First-principles data

Task: estimate the r2SCAN+U result for Cu3ZnF8 [Cm].
Answer: field gradient Vzz (Zn) 1.07 ×10²¹ V/m², field gradient's asymmetry (Zn) 0.79, quadrupole coupling size (Zn) 3.15 MHz and highest NQR line (Zn) 0.862 MHz

Task: estimate the DFT (r2SCAN) result for tetragonal AlFeV [I4mm].
Answer: field gradient Vzz (V) 1.77 ×10²¹ V/m², field gradient's asymmetry (V) 0.00, quadrupole coupling size (V) 2.23 MHz, highest NQR line (V) 0.478 MHz, field gradient Vzz (Fe) -0.41 ×10²¹ V/m² and field gradient's asymmetry (Fe) 0.00

Q: What does r2SCAN+rVV10 give for tetragonal Cl5In4Tl [I4/m]?
A: The field gradient Vzz (Tl) is -2.10 ×10²¹ V/m², the field gradient's asymmetry (Tl) is 0.00, the field gradient Vzz (In) is -1.18 ×10²¹ V/m², the field gradient's asymmetry (In) is 0.54, the quadrupole coupling size (In) is 22.1 MHz and the highest NQR line (In) is 3.60 MHz.

Task: estimate the DFT (r2SCAN) result for PbFCl-type EuOCl [P4/nmm].
Answer: field gradient Vzz (O) -2.06 ×10²¹ V/m², field gradient's asymmetry (O) 0.00, quadrupole coupling size (O) 1.28 MHz, highest NQR line (O) 0.383 MHz, field gradient Vzz (Cl) -1.37 ×10²¹ V/m² and field gradient's asymmetry (Cl) 0.00

Task: estimate the DFT (r2SCAN) result for tetragonal B2Fe5Hf2Si [P4/mbm].
Answer: field gradient Vzz (B) -0.14 ×10²¹ V/m², field gradient's asymmetry (B) 0.47, quadrupole coupling size (B) 0.141 MHz and highest NQR line (B) 0.073 MHz

Task: estimate the DFT (r2SCAN) result for orthorhombic GaIr2 [Cmc21].
Answer: field gradient Vzz (Ga) -4.66 ×10²¹ V/m², field gradient's asymmetry (Ga) 0.70, quadrupole coupling size (Ga) 19.3 MHz and highest NQR line (Ga) 10.4 MHz

Q: What does DFT (r2SCAN) give for monoclinic Pd2SiSr2 [C2/c]?
A: The field gradient Vzz (Sr) is 7.69 ×10²¹ V/m², the field gradient's asymmetry (Sr) is 0.89, the quadrupole coupling size (Sr) is 56.7 MHz, the highest NQR line (Sr) is 8.82 MHz, the field gradient Vzz (Pd) is 13.8 ×10²¹ V/m² and the field gradient's asymmetry (Pd) is 0.40.

Task: estimate the DFT (r2SCAN) result for Rh2Al [Cmcm].
Answer: field gradient Vzz (Al) -0.93 ×10²¹ V/m², field gradient's asymmetry (Al) 0.88, quadrupole coupling size (Al) 3.31 MHz and highest NQR line (Al) 0.892 MHz

Task: estimate the r2SCAN+rVV10 result for rhombohedral AgBa2Cu [R3m].
Answer: field gradient Vzz (Cu) 5.03 ×10²¹ V/m², field gradient's asymmetry (Cu) 0.00, quadrupole coupling size (Cu) 26.7 MHz, highest NQR line (Cu) 13.4 MHz, field gradient Vzz (Ag) 10.0 ×10²¹ V/m² and field gradient's asymmetry (Ag) 0.00

Q: What does r2SCAN+rVV10 give for tetragonal BrCl2RbSr [P4/mbm]?
A: The field gradient Vzz (Rb) is 3.00 ×10²¹ V/m², the field gradient's asymmetry (Rb) is 0.90, the quadrupole coupling size (Rb) is 9.67 MHz, the highest NQR line (Rb) is 5.45 MHz, the field gradient Vzz (Sr) is 3.04 ×10²¹ V/m² and the field gradient's asymmetry (Sr) is 0.00.

Q: What does r2SCAN+U give for CsK2WF6 [P21/c]?
A: The field gradient Vzz (Cs) is -13.4 ×10²¹ V/m², the field gradient's asymmetry (Cs) is 0.43, the quadrupole coupling size (Cs) is 1.12 MHz, the highest NQR line (Cs) is 0.234 MHz, the field gradient Vzz (K) is -1.86 ×10²¹ V/m² and the field gradient's asymmetry (K) is 0.78.

Task: estimate the DFT (r2SCAN) result for BaAuSn2 [Cmcm].
Answer: field gradient Vzz (Ba) -3.11 ×10²¹ V/m², field gradient's asymmetry (Ba) 0.98, quadrupole coupling size (Ba) 17.8 MHz and highest NQR line (Ba) 10.2 MHz